| Compound | Symmetry | Case | measured | Functional | Theoretical smallest direct gap [eV] |
|---|---|---|---|---|---|
| anatase-type SnO$_2$ | No. 141 | +2.4% biaxial strain in (001), no Poisson relaxation | unstrained SnO2 (P42/mnm): band gap 3.5 eV (approximate) | GW (G0W0@PBE) | 2.963 |
| AuBiAsBr | No. 160 | - | - | PBE+D3 | 0.900 |
| Ba3NSb | Pm-3m | on the lattice of Sr3NSb | - | PBE0 | 0.780 |
| La$_2$Se$_2$HI | No. 25 | (100) in-plane biaxial strain of +1% | - | HSE06@PBE | 1.329 |
| RbKS3 | Cmc21 | +3% uniaxial strain along [001] | - | HSE06@PBE | 2.424 |
| lead calcium molybdenum oxide Pb$_2$CaMoO$_6$ | No. 225 | - | - | DFT (LDA) | 1.663 |
| BaGeCl$_4$ | No. 129 | - | - | GLLB-SC | 4.566 |
| aluminum arsenide AlAs | No. 216 | at the lattice parameters of AlP | unstrained AlAs (zincblende, F-43m): smallest direct gap 3.03 eV (300 K, excitonic gap, photoluminescence) | HSE06@PBE | 3.786 |
| ordered MnZr$_{0.5}$Ti$_{0.5}$O$_3$ | No. 146 | (0001) in-plane biaxial strain of +0.75% | - | revPBE | 1.303 |
| wurtzite LiF | - | (0001) in-plane biaxial strain of -1% | unstrained LiF (Fm-3m): band gap 13.6 eV (direct) | GW (G0W0@PBE) | 12.12 |
| ordered Ga$_{0.8}$Al$_{0.2}$N | No. 82 | - | Ga0.8Al0.2N (alloy, P63mc): optical gap 3.88 eV (film, n-type, on sapphire, from transmission cut-off near 320 nm, nominal composition, optical transmission) | HSE06@PBE | 3.521 |
| SnGe3HfSiN8 | Pm | +1.5% uniaxial strain along [100] | - | PBE0@PBE | 3.466 |